Calculated properties

Task: estimate the DFT-HSE06 result for Si hopping along O-Si⁴⁺-O at a Si(001)/SiO2 interface, model A (around 18: Si-O-Si 144° and 154°) at +0.7% strain.
Answer: energy of formation relative to the atom in the silicon crystal 2.84 eV, energy change ΔE of the diffusion jump 1.36 eV and activation energy for migration 2.01 eV